Simulation summary

At the r2SCAN molecular dynamics level, the recoil ejection of Hf from the surface of hydroxylated monoclinic HfO2(-111) with 2.3 terminal OH and 2.3 bridging OH per nm² (22.24 eV Hf recoil perpendicular to and away from the surface, site 2.28 Å below the outermost atom, 6 Hf–O surface bonds, cell area 1.31 nm², 0 K, one run) (remark: may be off, as the trajectory didn't conserve energy well) shows an off-normal angle of the HfO2(OH) trajectory as it gets clear of the surface of 31 °, a translational kinetic energy of HfO2(OH) parallel to the surface at the moment of escape of 0.78 eV, an internal kinetic energy E_kin,int of HfO2(OH) on clearing the surface of 0.75 eV, a kinetic energy Ek of the slab as the HfO2(OH) comes free of the surface of 3.18 eV and a Δr_max of the slab atoms as the ejected HfO2(OH) comes clear of 2.18 angstrom.

At the DFT (PBEsol) level, Na_{i} in MgO (net charge +1 e) shows a direction-independent on-site spring constant k of sodium of 18.3 eV/Å².

At the ωB97M-V//ωB97X-D3(BJ) level, the gas-phase dissociative electron attachment e⁻ + ZrF4(AsH3) → ZrF3(AsH3)⁻ (as loosely held pieces) + F (remark: not checked against measurements) shows a thermochemical reaction threshold ΔE(0 K) of 5.85 eV.

According to r2SCAN on HSE06 geometries, the Zn_{Ga}–Sn_{Ga} pair in β-Ga2O3 (charge +1, spin 1/2, on the Ga site with 4 O at a mean 1.84 Å and the Ga site with 6 O at a mean 2.00 Å, about Cs symmetry, nucleus: O with 2 Ga at 1.80 to 1.88 Å and 1 Zn at 1.87 Å, 2.99 Å from the atom with the most spin, mean of 2 alike) (remark: in a test radical the isotropic part was over 25% off the all-electron value) has an isotropic ¹⁷O hyperfine constant A_iso of -5.28 MHz and an axial component of the ¹⁷O hyperfine tensor, (A∥ − A_iso)/2 of -7.28 MHz.